DFT results

formula	space group	method	V_zz at the N nucleus [×10²¹ V/m²]	(V_xx − V_yy)/V_zz at the N site	N quadrupolar coupling constant C_Q (absolute value) [MHz]	N NQR frequency ν_NQR (highest line) [MHz]	V_zz at the Cl nucleus [×10²¹ V/m²]	(V_xx − V_yy)/V_zz at the Cl site
Nd2NCl2F	Ibam	DFT-r2SCAN	0.84	0.63	0.417	0.379	0.87	0.33